Computed values

Q: What does DFT (r2SCAN) give for interstitial Li in PbZrO3 (space group Pbam)?
A: The nearest-neighbour Li–O distance, charge state +1 is 2.02 Å.